r2SCAN gives Ni8Al2P in Immm, orthorhombic a CIE 1976 lightness of 80, a CIE a* of 1, a yellowness (b*) of 6 and a chroma in the CIE L*a*b* colour space of 6.
r2SCAN gives Au8Ga2Sn in C2/m, monoclinic a CIE 1976 lightness of 89, a CIE a* of -1, a yellowness (b*) of 6 and a chroma in the CIE L*a*b* colour space of 6.
r2SCAN predicts that LaYRhPd in F-43m, cubic has a CIE 1976 lightness of 76, a CIE a* of 2, a yellowness (b*) of 5 and a chroma in the CIE L*a*b* colour space of 5.
r2SCAN gives V6NiSi in Pm-3 a CIE 1976 lightness of 85, a CIE a* of 1, a yellowness (b*) of 4 and a chroma in the CIE L*a*b* colour space of 4.
r2SCAN gives ZrIr4Zn2Sn in P4/mmm, tetragonal a CIE 1976 lightness of 76, a CIE a* of 2, a yellowness (b*) of -1 and a chroma in the CIE L*a*b* colour space of 2.
r2SCAN gives ScMgRhAu in F-43m, cubic a CIE 1976 lightness of 72, a CIE a* of 10, a yellowness (b*) of 4 and a chroma in the CIE L*a*b* colour space of 10.
r2SCAN+rVV10 gives PdTeS in P3m1 a CIE 1976 lightness of 88, a CIE a* of -1, a yellowness (b*) of 1 and a chroma in the CIE L*a*b* colour space of 1.
r2SCAN+rVV10 predicts that Ac4Ir2S in R-3m, rhombohedral has a CIE 1976 lightness of 66, a CIE a* of 14, a yellowness (b*) of -4 and a chroma in the CIE L*a*b* colour space of 14.
r2SCAN gives Sc4PSe3 in Cmmm a CIE 1976 lightness of 51, a CIE a* of 12, a yellowness (b*) of -2 and a chroma in the CIE L*a*b* colour space of 12.
r2SCAN gives PdTi3Se6 in R-3 a CIE 1976 lightness of 67, a CIE a* of 6, a yellowness (b*) of -2 and a chroma in the CIE L*a*b* colour space of 6.
r2SCAN gives MgRuGa2 in P21/c, monoclinic a CIE 1976 lightness of 73, a CIE a* of 3, a yellowness (b*) of 4 and a chroma in the CIE L*a*b* colour space of 5.
r2SCAN gives MgGa2 in P63/mmc a CIE 1976 lightness of 89, a CIE a* of -1, a yellowness (b*) of 1 and a chroma in the CIE L*a*b* colour space of 1.
r2SCAN gives Ca6As2ON in P4/mmm, tetragonal a CIE 1976 lightness of 48, a CIE a* of -6, a yellowness (b*) of -15 and a chroma in the CIE L*a*b* colour space of 16.
r2SCAN predicts that CaRhZnGe2 in I-4m2, tetragonal has a CIE 1976 lightness of 68, a CIE a* of -2, a yellowness (b*) of -4 and a chroma in the CIE L*a*b* colour space of 5.
r2SCAN predicts that Pd9Cu2Bi in P4/mmm has a CIE 1976 lightness of 84, a CIE a* of 0.00, a yellowness (b*) of 3 and a chroma in the CIE L*a*b* colour space of 3.
r2SCAN gives HoNiAl in P-62m, hexagonal a CIE 1976 lightness of 79, a CIE a* of -4, a yellowness (b*) of 0.00 and a chroma in the CIE L*a*b* colour space of 4.